* the reaction Rh(CH2CHCH2)2* + H* → Rh(CH2CHCH2)* + CH3CHCH2* on Rh(111): RPBE//rev-vdW-DF2 (remark: this method puts whole depositions too far uphill) reaction energy at infinite separation of the adsorbed species -0.25 eV
* silicon (100)-(2×1) with a single fluorine on each dimer atom, etch step (*O)2(*SiF)SiF + F(g) → (*O)(*SiF)SiF2 + *O• (F• breaking the Si-O back bond, from the Si side; O inserted in two of its back bonds), surface area of 1.18 nm² per cell: HSE06-D3(BJ)//r2SCAN+rVV10 (remark: not checked against measurements; other bonds change too) ΔE from the separated reactants to the product -4.17 eV
* reaction CH3CH* → CH3* + CH* on Ni-terminated δ-Ni2Si(100) (axes b < a < c): r2SCAN+rVV10//rev-vdW-DF2 (remark: not checked against measurements) reaction energy at infinite separation of the adsorbed species 0.15 eV
* the reaction CH3C(C)CHC(C)CH3* → CH3C(C)CHCCH3* + C* on Ru(0001): r2SCAN+rVV10//rev-vdW-DF2 (remark: not checked against measurements) reaction energy at infinite separation of the adsorbed species 0.39 eV
* dissociation of adsorbed CH2N into CH2* and N* on Si-terminated NiSi2(111): r2SCAN+rVV10//rev-vdW-DF2 (remark: not checked against measurements) reaction energy at infinite separation of the adsorbed species 1.14 eV
* HCl* + O* → OH* + Cl* on an Si-terminated Mo5Si3(110) slab: rev-vdW-DF2 (remark: not checked against measurements) reaction energy at infinite separation of the adsorbed species -1.19 eV
* amorphous SiO2 with 4.1×10¹⁴ OH/cm², reaction O-H* + Ru(dmpd)2 → O-Ru(dmpd)* + Hdmpd (Ru(dmpd)2 = bis(2,4-dimethylpentadienyl)ruthenium) at a full inhibitor layer of bis(dimethylamino)dimethylsilane (bound by SiMe2(NMe2)2 + H* → SiC4H12N* + C2H7N; 2.1 per nm²), A = 1.45 nm² per cell: optB88-vdW//r2SCAN+rVV10 (remark: not checked against measurements; one patch of a glass that a learned potential made; the slab has a lower form) ΔEr for forming the adsorbed products from the non-interacting reactants 0.28 eV
* Ir(111) with 3.9×10¹⁴ F/cm² on its terrace, etch step *IrF4 + *F → IrF5(g) (the Ir is an adatom, and takes F from the terrace), surface area of 1.02 nm² per cell: RPBE//r2SCAN+rVV10 (remark: not checked against measurements; the open-shell product is less sure) reaction energy to the separated products 1.79 eV, E_des of the gaseous product 1.60 eV, negative of the adsorption energy of the gaseous product in its most stable adsorbed form found 1.58 eV
* OH-terminated wz-CoO(0001), 5.7 bridge-bonded OH per nm², a model for cobalt's native oxide, reaction OH* + BuPO3H2 → O2P(OH)Bu* + H2O (BuPO3H2 = butylphosphonic acid), A = 1.40 nm² per cell: HSE06-D3(BJ)//r2SCAN+rVV10 (remark: not checked against measurements) ΔEr for forming the adsorbed products from the non-interacting reactants -2.76 eV, reaction energy from the separated reactants to the separated products -1.47 eV, by-product desorption energy 1.29 eV
* clean Mo(110) surface, reaction MoCl5 → MoCl5* (between the inhibitors) at a full inhibitor layer of 1-hexyne (bound by BuCCH → C6H9* + ½ H2; 5.9 per nm²), less one molecule per cell,, A = 1.54 nm² per cell: rev-vdW-DF2//r2SCAN+rVV10 (remark: not checked against measurements) ΔEr for forming the adsorbed products from the non-interacting reactants -1.48 eV
* clean (110) face of GaP, reaction Si (adatom) + Ga (top layer) → Si (top layer) + Ga (adatom) (an adatom's exchange into the top layer), A = 1.25 nm² per surface cell: RPBE//r2SCAN+rVV10 (remark: not checked against measurements) reaction energy (negative = exothermic) -1.17 eV
* TiI4 + SiI3 → TiI3 + SiI4 reaction with all species adsorbed on Si-terminated TiSi2(111) in the C54 structure: rev-vdW-DF2 (remark: this method puts whole depositions too far uphill) reaction energy at infinite separation of the adsorbed species 0.63 eV
* clean Cu(111) surface, reaction Hf(NO3)4 → HfN4O12* (with its ring open) at a full inhibitor layer of aniline (bound by aniline → C6H6N* + ½ H2; 5.4 per nm²), less one molecule per cell,, A = 1.48 nm² per cell: r2SCAN+rVV10 (remark: not checked against measurements) ΔEr for forming the adsorbed products from the non-interacting reactants -0.50 eV
* Ti(NH3)* → Ti* + NH3* on the N/Ti-terminated (100) surface of TiN: RPBE//rev-vdW-DF2 (remark: this method puts whole depositions too far uphill) reaction energy at infinite separation of the adsorbed species 0.42 eV
* otherwise hydrogen-terminated Si(001) 2x1 surface, reaction Cl* + H* → HCl(g) (recombinative desorption) at neighbouring atoms of two dimers in one row (Si-Cl and Ge-H), A = 2.36 nm² per surface cell: HSE06-D3(BJ)//r2SCAN+rVV10 with a CCSD(T) cluster correction (remark: not checked against measurements) reaction energy to the adsorbed products, before desorption 2.75 eV
* reaction Rh(Cp)* → Rh(cyclo[CCHCHCHCH])* + H* on Si-terminated MnP-type RhSi(011) (axes b < a < c): optB88-vdW//rev-vdW-DF2 (remark: this method puts whole depositions too far uphill) reaction energy at infinite separation of the adsorbed species 0.35 eV
* amorphous HfO2 with 6.7×10¹⁴ OH/cm², reaction [C2H5S]* + Hf(NMe2)4 → NMe2* + [C2H5S]Hf(NMe2)3 (Hf(NMe2)4 = tetrakis(dimethylamido)hafnium) at a full inhibitor layer of ethanethiol (bound by EtSH + OH* → C2H5S* + H2O; 3.3 per nm²), less one molecule per cell,, A = 1.19 nm² per cell: rev-vdW-DF2//r2SCAN+rVV10 (remark: not checked against measurements; one patch of a glass that a learned potential made; the separated products may be too high) reaction energy from the separated reactants to the separated products 0.30 eV
* *CH2CHCHC → *CHCHCHC + *H on the Al/Ir-terminated IrAl(110) facet: r2SCAN+rVV10//rev-vdW-DF2 (remark: not checked against measurements) reaction energy at infinite separation of the adsorbed species 0.01 eV
* amorphous Al2O3 with 7.2 OH per nm², reaction Mo(CO)6 → Mo(CO)5* + CO at a full inhibitor layer of butylamine (bound by BuNH2 + OH* → C4H10N* + H2O; 3.6 per nm²), less one molecule per cell,, 1.11 nm² cell: optB88-vdW//r2SCAN+rVV10 (remark: not checked against measurements; one patch of a glass that a learned potential made; the slab has a lower form) ΔEr for forming the adsorbed products from the non-interacting reactants 0.24 eV
* the reaction Al(CH3)2(Cp)* → Al(CH3)2* + (Cp)* on Al/Ni-terminated NiAl(110): optB88-vdW//rev-vdW-DF2 (remark: this method puts whole depositions too far uphill) reaction energy at infinite separation of the adsorbed species -0.19 eV
* CCCC(a) → CCC(a) + C(a) on a tetragonal MoSi2(112) slab terminated by Si: optB88-vdW//rev-vdW-DF2 (remark: not checked against measurements; the surface itself rearranges) reaction energy at infinite separation of the adsorbed species 0.28 eV
* fluorinated β-Ga2O3(010), with 11.6 F per nm², ligand transfer F* + GeCl4 → Cl* + GeFCl3, which hands Cl to a top Ga atom (originally bonded to 3 F and 2 O), 1.37 nm² cell: r2SCAN+rVV10 (remark: not checked against measurements; the ligand ends on another atom; the surface is metastable, as it has a lower form) reaction energy from the separated reactants to the separated products -0.25 eV, E_des of the gaseous product 0.35 eV
* dissociation of adsorbed AlHF into AlH* and F* on Al-terminated RuAl(100): RPBE//rev-vdW-DF2 (remark: this method puts whole depositions too far uphill) reaction energy at infinite separation of the adsorbed species 0.13 eV
* clean W(110) surface, reaction Mo(cht)(CO)3 → Mo(cht)(CO)2* + CO* (Mo(cht)(CO)3 = tricarbonyl(cycloheptatriene)molybdenum) at a full inhibitor layer of trimethoxy(propyl)silane (bound by Si(nPr)(OMe)3 → SiC5H13O2* + CH2O* + ½ H2; 2.0 per nm²), A = 1.48 nm² per cell: r2SCAN+rVV10 (remark: not checked against measurements; the inhibitors move aside, over an unknown barrier) ΔEr for forming the adsorbed products from the non-interacting reactants -0.99 eV
* reaction AlCpI* → Al(Cp)* + I* on Al-terminated γ-TiAl(110): rev-vdW-DF2 (remark: this method puts whole depositions too far uphill) reaction energy at infinite separation of the adsorbed species 0.10 eV
* hydroxylated monoclinic ZrO2(-111), with 4.5 bridging OH per nm², reaction [C4H8O]H* + HfCl4 → [C4H8O]HfCl3* + HCl at a full inhibitor layer of butanal (bound by butanal + H* → C4H9O*; 3.0 per nm²), less one molecule per cell,, 1.33 nm² cell: r2SCAN+rVV10 (remark: not checked against measurements) reaction energy from the separated reactants to the separated products -0.59 eV
* the reaction RhF6* + AlCl3* → RhF5* + AlCl3F* on Al/Rh-terminated RhAl(110): RPBE//rev-vdW-DF2 (remark: this method puts whole depositions too far uphill) reaction energy at infinite separation of the adsorbed species -3.69 eV
* native oxide of tungsten, modeled as amorphous WO3 with 4.1 OH per nm², reaction [C4H12NSi]H* + Ru(EtCp)2 → [C4H12NSi]Ru(EtCp)* + EtCpH (Ru(EtCp)2 = bis(ethylcyclopentadienyl)ruthenium) at a full inhibitor layer of bis(dimethylamino)dimethylsilane (bound by SiMe2(NMe2)2 + 2 H* → SiC4H13N* + C2H7N; 2.0 per nm²), less one molecule per cell,, A = 1.46 nm² per cell: rev-vdW-DF2//r2SCAN+rVV10 (remark: not checked against measurements; a structure isn't fully relaxed; one patch of a glass that a learned potential made) reaction energy from the separated reactants to the separated products 2.11 eV
* As2Se3 (amorphous), reaction As-Se + H2O → As-OH + H-Se of one molecule with one As-Se bond, site selected as typical, As–Se distance 2.5 Å, first shell of 3 Se for the attacked As and 2 As for the leaving Se, As–Se–As = 88°: PBE0-D3(BJ) on r2SCAN+rVV10 geometries (remark: the same calculation in r2SCAN+rVV10 missed its lab check on reaction energies; a learned potential made the glass; the attacked bond doesn't fully break) energy of the product minus that of the free molecule plus the empty glass 0.93 eV
* clean TiO2(110) (rutile), etch step HCl(g) → Cl (on 1 Ti) + H (on 1 O) (HCl splitting its H-Cl bond, starting over Ti and O), surface area of 1.15 nm² per cell: r2SCAN+rVV10 (remark: not checked against measurements; sensitive to the slab's thickness) ΔE from the separated reactants to the product -1.54 eV
* the reaction CpH* → (Cp)* + H* on Al-terminated Al3Ti(110): rev-vdW-DF2 (remark: not checked against measurements) reaction energy at infinite separation of the adsorbed species -0.14 eV